Relaxed structures from a DFT study of Ni(iPr-amd)2 adsorbed on Al/Ni-terminated NiAl(110) precovered with 4.9 C2H5 per nm²

They can include metastable forms and reference structures, such as a clean host or a free molecule. Learned potentials proposed many of the starting structures, and made any amorphous part.

A slab (Al56C32H74N4Ni57), relaxed in rev-vdW-DF2 with the first 56 atoms held:
223
Lattice="14.112 0 0 -4.704 11.6418 0 0 0 27.5" pbc="T T F"
Ni 0 0 6
Ni 7.056 0 6
Al 4.704 0.832 6
Al 11.76 0.832 6
Ni 2.352 1.663 6
Ni 9.408 1.663 6
Al 0 2.495 6
Al 7.056 2.495 6
Ni 4.704 3.326 6
Ni 11.76 3.326 6
Al 2.352 4.158 6
Al 9.408 4.158 6
Ni 0 4.989 6
Ni 7.056 4.989 6
Al -2.352 5.821 6
Al 4.704 5.821 6
Ni 2.352 6.652 6
Ni 9.408 6.652 6
Al 0 7.484 6
Al 7.056 7.484 6
Ni -2.352 8.316 6
Ni 4.704 8.316 6
Al 2.352 9.147 6
Al 9.408 9.147 6
Ni 0 9.979 6
Ni 7.056 9.979 6
Al -2.352 10.81 6
Al 4.704 10.81 6
Ni 3.528 0 8.037
Ni 10.584 0 8.037
Al 1.176 0.832 8.037
Al 8.232 0.832 8.037
Ni 5.88 1.663 8.037
Ni 12.936 1.663 8.037
Al 3.528 2.495 8.037
Al 10.584 2.495 8.037
Ni 1.176 3.326 8.037
Ni 8.232 3.326 8.037
Al -1.176 4.158 8.037
Al 5.88 4.158 8.037
Ni 3.528 4.989 8.037
Ni 10.584 4.989 8.037
Al 1.176 5.821 8.037
Al 8.232 5.821 8.037
Ni -1.176 6.652 8.037
Ni 5.88 6.652 8.037
Al 3.528 7.484 8.037
Al 10.584 7.484 8.037
Ni 1.176 8.316 8.037
Ni 8.232 8.316 8.037
Al -1.176 9.147 8.037
Al 5.88 9.147 8.037
Ni -3.528 9.979 8.037
Ni 3.528 9.979 8.037
Al 1.176 10.81 8.037
Al 8.232 10.81 8.037
Ni 7.114 0.042 9.992
Ni 2.32 1.649 10.017
Ni 9.451 1.687 10.038
Al 7.096 2.503 10.037
Ni 4.756 3.296 10.038
Ni 11.734 3.272 10.003
Al 9.422 4.167 10.034
Al 4.705 5.817 10.026
Al 11.71 5.762 10.013
Al 7.085 7.513 10.04
Al 2.351 9.149 10.032
Al 9.396 9.126 10.013
Ni -0.075 9.987 10.046
Ni 7.09 10.017 9.996
Al -2.386 10.806 10.046
Al 4.772 10.854 10.036
Al 4.702 0.835 10.062
Al 11.77 0.829 10.131
Al -0.056 2.444 10.074
Al 2.373 4.191 10.128
Ni -0.007 4.928 10.09
Ni 7.099 5.033 10.114
Al -0.005 7.457 10.062
Ni 4.683 8.331 10.077
Ni 9.38 11.615 10.07
Ni -2.397 8.272 10.16
Ni 9.406 6.648 10.272
Ni 2.401 6.668 10.306
Ni 1.089 3.211 11.942
Ni 8.334 3.351 11.946
Ni -1.345 6.519 11.863
Ni 5.869 6.769 11.877
Ni 1.172 8.403 11.924
Ni -3.638 9.908 11.922
Ni 3.593 10.085 11.859
Al 1.194 10.867 11.947
Ni 6.002 1.664 12.01
Al 3.51 2.504 12.014
Ni 10.542 4.883 11.997
Ni 8.263 8.421 11.967
Al 5.943 9.241 12.045
Ni -1.276 11.635 12.006
Ni 10.64 0.064 12.115
Al 8.297 0.873 12.122
Al -1.277 4.037 12.132
Al 5.92 4.126 12.061
Ni 3.757 5.061 12.087
Al -1.175 9.16 12.149
Al 1.151 0.808 12.167
Ni 12.868 1.548 12.164
Al 1.069 5.777 12.194
Al 8.146 5.816 12.443
Al 3.52 7.598 12.455
Al 10.517 7.458 12.619
Al 8.312 10.747 12.907
Al 10.518 2.503 12.978
H 0.941 8.029 13.608
C 6.793 1 13.85
C -0.111 8.445 13.774
C 2.627 0 13.891
C 4.839 5.035 13.871
H 5.891 4.649 13.957
H -0.629 7.5 13.97
H 1.614 0.401 14.149
H 7.85 0.763 14.131
H 1.718 4.379 14.146
H 5.048 6.1 14.076
H -2.201 10.578 14.13
H 6.309 0.061 14.178
C 1.298 5.402 14.159
H 6.534 8.627 14.302
H 2.449 8.958 14.342
H 4.155 9.15 14.34
Ni 11.693 0.638 14.427
H 5.37 2.536 14.403
H 2.148 6.057 14.39
C 3.378 8.372 14.387
H 4.618 0.562 14.544
C 8.184 6.089 14.48
H 8.499 7.145 14.498
H 7.06 2.995 14.601
H 9.107 5.512 14.648
H -2.169 6.678 14.55
C -2.958 7.443 14.604
H -2.414 8.399 14.577
C 6.346 2.168 14.714
H 3.598 3.499 14.849
C 3.587 0.661 14.867
H 11.137 4.848 14.86
H 5.704 10.099 14.937
H 0.533 10.181 14.95
H 3.366 1.732 14.959
N 10.617 2.175 14.974
N 8.252 10.904 14.966
C 4.13 4.426 15.091
H -0.483 4.669 15.126
C 0.008 9.226 15.086
H 12.584 2.845 15.234
C 6.361 9.255 15.192
C 0.257 5.467 15.262
H -0.285 6.417 15.317
H -3.648 9.627 15.318
H 3.383 5.107 15.502
H -0.978 9.456 15.516
H 6.35 6.498 15.609
C 7.245 5.867 15.658
H 8.376 8.932 15.743
C 9.37 11.394 15.74
H 6.252 1.904 15.782
C 11.636 2.966 15.789
H 1.499 3.126 15.846
H 6.9 4.828 15.759
C 3.441 7.696 15.763
H 0.567 8.651 15.846
C 7.658 9.763 15.773
H 2.59 10.656 15.801
H 3.532 0.224 15.88
C 9.621 1.665 15.877
H 8.521 3.511 15.93
H 4.847 4.205 15.902
C 11.256 4.421 15.865
H 4.304 7.027 15.88
H 5.856 8.623 15.933
H 2.538 7.106 15.98
C 10.501 7.316 15.981
N 9.648 0.399 16.074
N 0.02 0.977 16.11
H 9.64 7.967 16.128
C -3.743 10.344 16.133
H 10.133 6.316 16.186
H 0.718 5.318 16.254
H -2.761 10.771 16.35
H 10.317 4.532 16.413
H 12.018 4.996 16.409
C 8.749 2.668 16.588
H 7.761 6.12 16.606
H 3.515 8.452 16.565
H 2.025 0.849 16.809
H -2.876 7.564 16.772
C 2.705 11.091 16.801
H 6.809 0.366 16.865
H 7.816 2.215 16.93
C 1.383 2.86 16.904
C 1.09 1.375 17.042
H 10.06 9.799 17.033
H 4.641 10.32 17.112
C 4.182 11.323 17.115
H 12.046 1.363 17.235
C 11.871 2.441 17.207
C 7.413 10.15 17.238
H 0.573 3.472 17.321
H 6.709 10.988 17.282
H 2.313 3.121 17.434
H 9.257 3.071 17.475
H 2.29 10.375 17.528
H 12.772 2.933 17.592
H 6.971 9.291 17.768
H 8.318 10.443 17.782
H 11.054 2.701 17.894
C 9.082 0.229 18.537
C 0.738 1.012 18.491
H -4.057 11.568 18.631
H 10.139 0.448 18.742
H 8.498 1.14 18.725
H -0.204 1.479 18.807
H 1.536 1.369 19.161
H 4.045 11.109 19.258
